We ran PBEsol on r²SCAN+rVV10 geometries on a ferroelectric Pca2_1 Hf₀.₅Zr₀.₅O₂(001) film sandwiched between W(110) electrodes under short-circuit conditions (8 cation planes, ordered alloy, bcc W strained to the film, abrupt single-domain model, polarization relative to cubic fluorite, pointing from bottom to top, one extra O atom between cation planes 4 and 5 from the bottom, one per 79 Å², neutral cell) (remark: not checked against measurements) and found that its uncorrected E_form of the added O (reference O₂, 0 K) is 1.29 eV.
When a ferroelectric Pca2_1 Hf₀.₅Zr₀.₅O₂(001) film sandwiched between Mo(110) electrodes under short-circuit conditions (8 cation planes thick, ordered alloy, bcc Mo strained to fit the film, abrupt single-domain model, polarization counted from cubic fluorite, polarized from bottom to top, with one added O atom in the top electrode, one per 79 Å², neutral cell) is calculated with PBEsol with a finer k-mesh on r²SCAN+rVV10 geometries (remark: not checked against measurements), the uncorrected E_form of the added O (reference O₂, 0 K) is -2.09 eV.